Computed values

[r²SCAN+rVV10] Cl12Ge3Sc2 (P31m): calculated band gap = 2.81 eV
[r2SCAN] Pt3ScY4 (I4/mcm): bulk modulus K = 89 GPa
[r2SCAN] Ag3Mg2O6Ta (P63/mcm): magnetization M = 0.00 μ_B/atom
[the study of a defect (r²SCAN+rVV10, along one configuration coordinate)] Bi2Br12CdMgZn (P312), lead-for-bismuth substitution (Pb_Bi): room-temperature linewidth of the acceptor emission band = 0.41 eV, HR factor of the defect = 30.9
[r2SCAN] As3CuO12Zr2 (R-3c): theoretical density = 4.06 g cm⁻³, decomposition energy ΔE_d (compound minus competing phases) = 45 meV per atom, atomization energy per atom = 5.26 eV per atom
[r²SCAN+U] CrF6Li (R-3), (01-1) surface: ionization energy = 8.94 eV
[r²SCAN+U+rVV10] LuWO4 (P2/c): enthalpy of formation = -2.97 eV per atom
[r2SCAN] C5Cs9Pd5 (R-3), (10-11) surface: WF = 1.64 eV
[r2SCAN] Pd7Si2Sn (I4/mmm): shear modulus of elasticity = 58 GPa, Young's modulus of elasticity = 157 GPa
[r²SCAN+rVV10] GeLi2Se3 (P21/c): bulk modulus K = 29 GPa
[r2SCAN] Co2Ni3P3 (I-4m2): largest local moment = 0.69 Bohr magnetons, magnetisation μ_0M = 0.00 T, absolute value of the spin polarization at E_F = 0.00 %
[r2SCAN] GaHfN2V2 (P63/mmc): average volume per atom = 12.2 Å3/atom
[r2SCAN] B4MoNb (P6/mmm): ⟨γ⟩_Wulff = 1.40 J/m^2, percentage area of the main crystallographic form in the equilibrium habit = 100 %, flatness of the Wulff construction = 1.05, degree of elongation of the equilibrium particle shape = 1, equilibrium crystal shape (ECS) sphericity Ψ = 0.88, energy of formation for a particle 5 nanometres in size = -0.408 eV per atom
[r2SCAN] HfLuN2 (R-3m), (10-17) surface: surface energy γ = 2.00 J/m^2
[r2SCAN] RbAlTaO3F3 (I212121): average volume per atom = 14.5 Å3/atom
[r2SCAN] Y5Os4Ge10 (P4/mbm), (310) surface: surface energy γ = 1.43 J/m^2
[DD-RSH-CAM with spin-orbit coupling] AgLiTe4Y2 (P-4): calculated band gap = 1.43 eV
[r2SCAN] Li5NaNb2O24Si8 (P1): percentage area of the main crystallographic form in the equilibrium habit = 86 %
[r²SCAN+rVV10] TaS (I41md): theoretical density = 11.63 g cm⁻³, decomposition energy ΔE_d (compound minus competing phases) = 199 meV per atom, atomization energy per atom = 6.57 eV per atom, total density of states (TDOS) at E_F = 0.45 per eV per atom [expt.: TaS (phase not stated): density 9.2 g/cm³]
[G₀W₀@r²SCAN] Cl4K2Sn (Cc): calculated E_g,dir − E_g (G0W0, no excitonic effects) = 0.05 eV
[a search for hops corrected in HSE06 (with a learned potential, which alone relaxed some or all structures)] orthorhombic perovskite GaLaO3, ion: O, by: vacancy, directions: 1: O vacancy migration barrier along the lowest-energy path (HSE06) = 0.35 eV
[G₀W₀@r²SCAN (with r²SCAN's spin-orbit coupling added)] Cl2S2Ta (C2/m): calculated spin-orbit-corrected G0W0 minimum direct gap = 3.06 eV, calculated G0W0+SOC direct–fundamental gap difference = 0.02 eV
[r2SCAN] Sr2Gd5As3Te4 (I4/mmm): shear modulus of elasticity = 35 GPa, Young's modulus of elasticity = 87 GPa
[r2SCAN] Ba4O16Sr2Ti2V3 (I4/mmm) (remark: the magnetic order is undecided): magnetization M = 0.11 μ_B/atom
[HSE06] O5V2 (Pnma): magnetization M = 0.00 μ_B/atom
[r²SCAN+rVV10] Cd2LiTe4Tl (Pmn21), interstitial silver (Ag_i): Ag-induced change in net cell magnetic moment (one atom added) = 0.00 Bohr magnetons
[r2SCAN] In3Rh2Sb (Pn-3m): enthalpy of formation = -0.44 eV per atom
[r²SCAN+rVV10] CsAsSeS5 (Pmn21): enthalpy of formation = -0.38 eV per atom
[r2SCAN] AlCuGa (F-43m), (110) surface: WF = 4.63 eV
[r²SCANh] Ga15MnO48Y16 (P1): calculated band gap = 2.92 eV
[r2SCAN] AlCaGdO4 (I4mm): theoretical density = 6.02 g cm⁻³, decomposition energy ΔE_d (compound minus competing phases) = 5 meV per atom, atomization energy per atom = 6.48 eV per atom
[r2SCAN] B2 IrAl (Pm-3m), (221) surface: surface energy γ = 2.42 J/m^2